{"compound": "K2AlO2F", "space_group": "P-3m1", "system": "on the lattice of K2RhO2F", "method": "HSE06", "calculated minimum direct band gap [eV]": 5.292}
{"compound": "monoclinic magnesium tin zinc telluride (MgSnZn2Te4)", "space_group": "No. 12", "method": "LDA", "N(E) within ~0.2 eV of EF [states/eV per atom]": 0.161}
{"compound": "orthorhombic tantalum vanadium nitride (TaVN2)", "space_group": "No. 25", "method": "HSE06", "N(E) within ~0.2 eV of EF [states/eV per atom]": 0.040, "Hill shear modulus [GPa]": 271.1, "VRH Young's modulus [GPa]": 650.0, "Hill-averaged Poisson ratio": 0.199, "longitudinal wave speed cL in a polycrystal [km s⁻¹]": 7.997, "polycrystalline transverse sound velocity [km s⁻¹]": 4.904}
{"compound": "Sn2GeSi6C", "space_group": "Cm", "method": "r2SCAN", "ρ [g/cc]": 3.910, "mean distance to the closest neighbouring atom [Å]": 2.287, "a [Å]": 12.97, "lattice parameter b [Å]": 3.868, "c [Å]": 9.563, "conventional unit-cell parameter β [deg]": 119.7}